Formula & Symmetry & Functional & Distance to the next valence band [eV] \\
\hline
Pm₂LiCsS₄ & Cmcm & r²SCAN+rVV10 & 0.00 \\
KZnAlF6 & Pnma & r2SCAN & 0.00 \\
CsSr₄B₃O₉ & Ama2 & r2SCAN & 0.00 \\
Ag2ZnSiS4 & Pc & r2SCAN & 0.19 \\